Simulation summary

PBEsol+DMFT predicts that tetragonal FeSc5Zn4 (P4/mmm, #123) has a largest lasting moment of a d shell in the paramagnet of 0.219 μB, a largest instantaneous moment of a d shell of 1.685 μB and a mass enhancement of the quasiparticles of 1.040.

PBEsol+DMFT gives a Mg atom occupying a Co lattice site (Mg_Co) in Heusler Co2FeGe (on 1 of 16 sublattice sites) a largest lasting moment of a d shell in the paramagnet of 2.548 μB and a largest instantaneous moment of a d shell of 2.740 μB.

PBEsol+DMFT predicts that the (101) surface of FeCo2Al3 (P4/mmm) (5.4 Å film) has a largest lasting moment of a d shell in the paramagnet of 1.789 μB, a largest instantaneous moment of a d shell of 2.310 μB and a mass enhancement of the quasiparticles of 3.224.

PBEsol+DMFT gives Mg7CoGe6O21 (P-1) (close pair) a largest lasting moment of a d shell in the paramagnet of 1.004 μB and a largest instantaneous moment of a d shell of 1.540 μB.

PBEsol+DMFT predicts that a (110)-cut slab of CoFe5Ni4 (t_film ≈ 8 Å, surface ∥ parent {310}_tet, Pt replacing the outermost Fe) has a largest lasting moment of a d shell in the paramagnet of 2.592 μB and a largest instantaneous moment of a d shell of 2.801 μB.

PBEsol+DMFT gives trigonal Ca2Nb3O9Sr (P-3m1, #164) a largest lasting moment of a d shell in the paramagnet of 0.160 μB, a largest instantaneous moment of a d shell of 1.496 μB and a mass enhancement of the quasiparticles of 1.200.

PBEsol+DMFT gives Zr3Pd4Sb4 (I-42m) a largest lasting moment of a d shell in the paramagnet of 0.004 μB.

PBEsol+DMFT gives a Pd atom occupying a Sn lattice site (Pd_Sn) in α-stannous sulfide (on 1 of 16 sublattice sites) a largest lasting moment of a d shell in the paramagnet of 0.052 μB and a largest instantaneous moment of a d shell of 0.759 μB.

PBEsol+DMFT gives a neutral O interstitial (O_i) in tetragonal B2Co9Ge4 (I-42m, #121) (30 atoms/cell) a largest lasting moment of a d shell in the paramagnet of 0.423 μB and a largest instantaneous moment of a d shell of 1.479 μB.

PBEsol+DMFT predicts that orthorhombic CrIn2O8Sb (Cmmm, #65) has a largest lasting moment of a d shell in the paramagnet of 1.124 μB and a largest instantaneous moment of a d shell of 1.864 μB.

PBEsol+DMFT predicts that a Nb atom occupying a Si lattice site (Nb_Si) in chalcopyrite magnesium silicon diphosphide (on 1 of 10 sublattice sites) has a largest lasting moment of a d shell in the paramagnet of 0.898 μB and a largest instantaneous moment of a d shell of 1.801 μB.

PBEsol+DMFT gives YNi2Ga (R-3m) a largest lasting moment of a d shell in the paramagnet of 0.033 μB, a largest instantaneous moment of a d shell of 0.986 μB and a mass enhancement of the quasiparticles of 1.177.

PBEsol+DMFT predicts that trigonal ordered TiMoS3.5Te0.5 (P3m1, #156) has a largest lasting moment of a d shell in the paramagnet of 0.307 μB and a largest instantaneous moment of a d shell of 1.738 μB.

PBEsol+DMFT gives a Ni atom occupying a Pt lattice site (Ni_Pt) (site 3 of 3) in tetragonal AuPt5 (P4/mmm, #123) (5% Ni-doped) a largest lasting moment of a d shell in the paramagnet of 0.602 μB and a largest instantaneous moment of a d shell of 1.033 μB.

PBEsol+DMFT predicts that the (001) surface plane of monoclinic Rb2Se5V (C2, #5) (14.8 Å thick layer) (remark: not the ground state) has a largest lasting moment of a d shell in the paramagnet of 0.051 μB, a largest instantaneous moment of a d shell of 1.754 μB and a mass enhancement of the quasiparticles of 1.007.

PBEsol+DMFT gives Sc3MnAl3Si2 (P-62m) (remark: not the ground state) a largest lasting moment of a d shell in the paramagnet of 1.987 μB, a largest instantaneous moment of a d shell of 2.606 μB and a mass enhancement of the quasiparticles of 3.258.